Calculated properties

formula; case; functional; remark; shortest edge of the pseudocubic cell [Å]; middle edge of the pseudocubic cell [Å]; longest edge of the pseudocubic cell [Å]
tetragonal (P42/nmc) HfO2 with Al on 3.12% of the cation sites and H on 1.56% of the anion sites; stress-free, one quasi-random Hf31AlO63H cell; r²SCAN; "not checked against measurements; the tetragonal cell is distorted, and is tetragonal only on average"; 5.053; 5.077; 5.219
tetragonal (P42/nmc) ZrO2 with V on 3.12% of the cation sites and N on 1.56% of the anion sites; stress-free, one quasi-random Zr31VO63N cell; GGA-PBEsol; not checked against measurements; 5.067; 5.067; 5.175
tetragonal P42/nmc HfO2 with Ba and Ta substituting 6.25% and 12.5% of the cations, respectively; fully relaxed, single Hf26Ta4Ba2O64 SQS; LDA; "not checked against measurements; the tetragonal cell is distorted, and is tetragonal only on average"; 5.056; 5.094; 5.142
monoclinic HfO2 (P21/c) alloyed with Mg and Nb at 6.25% and 12.5% of the metal sites, respectively; fully relaxed, single Hf26Nb4Mg2O64 SQS; HSE; not checked against measurements; 5.097; 5.151; 5.280